We ran MACE-MPA-0 (machine-learned potential) on GeC$_5$Si$_2$ [Cm, monoclinic] (uniaxially strained by +2% along [100]) and found that its cell volume per atom is 9.8 Å³ per atom. We ran PBEsol on ordered AuIn$_{0.5}$Al$_{1.5}$ [Fmm2, orthorhombic] and found that its cell volume per atom is 18.2 Å³ per atom. When Sr$_3$HfTiO$_7$ [I4mm, tetragonal] (uniaxially strained by -1.5% along [001]) is calculated with MACE-MPA-0 (machine-learned potential), the cell volume per atom is 14.1 Å³ per atom. When ordered Ga$_{0.5}$Al$_{0.5}$P$_{0.875}$Sb$_{0.125}$ [Pm, monoclinic] is calculated with PBEsol, the cell volume per atom is 21.2 Å³ per atom.